Formula & Symmetry & Method & Result \\
\hline
Na$_6$SbBi & P$\bar{6}$m2 & LDA & elastic constant C33 52.60 GPa; elastic constant C44 8.75 GPa \\
InScN2 & P3m1 & GGA-PBEsol & elastic constant C33 157.6 GPa; elastic constant C44 48.32 GPa \\
MgHgTe$_2$ & P3m1 & GGA-PBEsol & elastic constant C33 63.81 GPa; elastic constant C44 9.80 GPa; Poisson's ratio (Hill average) 0.358; longitudinal speed of sound in a polycrystal 3.060 km/s; transverse speed of sound in a polycrystal 1.438 km/s; elastic Debye temperature 148.8 K \\
ScLaBiAlO6 & R3 & GGA-PBE & elastic constant C33 165.7 GPa; elastic constant C44 43.90 GPa; Poisson's ratio (Hill average) 0.352; longitudinal speed of sound in a polycrystal 5.676 km/s; transverse speed of sound in a polycrystal 2.713 km/s; elastic Debye temperature 380.8 K \\